## TiIrO4 [Cmmm, No. 65], Ru at the Ir position, 1 out of 4
DFT (PBE) results
density of states N(E) averaged over approximately E_F ± 0.4 eV: 0.426 states/eV per atom
spin polarisation near the Fermi level: -5.80 %
net spin magnetisation per cell: 0.663 Bohr magnetons
largest local spin magnetic moment μ_spin: 0.862 Bohr magnetons

## Ta2NbWC4 [P3m1, No. 156]
DFT (PBE) results
density of states N(E) averaged over approximately E_F ± 0.4 eV: 0.254 states/eV per atom

## Mg7Al [P-6m2, No. 187], neutral Mg vacancy defect (site 3 of 3), supercell size: 48 atoms
DFT (PBEsol) results
density of states N(E) averaged over approximately E_F ± 0.4 eV: 0.411 states/eV per atom

## Zr5C2N3 [R-3m, No. 166]
DFT (PBE) results
density of states N(E) averaged over approximately E_F ± 0.4 eV: 0.261 states/eV per atom